DFT results

At the r2SCAN level, Dy2OS2 (Pnma) (temperature: 300, grain: 5) shows a highest principal lattice thermal conductivity (LTC) at 300 K from an r2SCAN phonon BTE calculation of 7.00 W m⁻¹ K⁻¹, an isotopically pure average lattice thermal conductivity at 300 K (r2SCAN, BTE) of 4.39 W m⁻¹ K⁻¹, a relative weight of four-phonon processes in the scattering of heat-conducting phonons at 300 K (r2SCAN Boltzmann transport) of 5 % and a phonon MFP at 50% of cumulative κ$_{L}$ at 300 K from the Boltzmann transport equation with r2SCAN of 44.4 nm.
At the r2SCAN level, La$_{4}$O$_{5}$S (P$\bar{3}$m1) (temperature: 300) shows a highest principal lattice thermal conductivity (LTC) at 300 K from an r2SCAN phonon BTE calculation of 3.22 W m⁻¹ K⁻¹, a κ$_{lat}$ along the lowest-conductivity axis (T = 300 K, BTE, r²SCAN) of 2.46 W m⁻¹ K⁻¹, a highest-to-lowest directional ratio of lattice thermal conductivity κ$_{l}$ at 300 K obtained by solving the BTE with r2SCAN force constants of 1.31, an isotopically pure average lattice thermal conductivity at 300 K (r2SCAN, BTE) of 2.97 W m⁻¹ K⁻¹, an average relative linewidth ⟨Γ/ω⟩ at 300 K from the r2SCAN phonon Boltzmann equation of 3.5 % and a wave-like tunneling fraction of the lattice thermal conductivity at 300 K from the Boltzmann transport equation with r2SCAN of 9 %.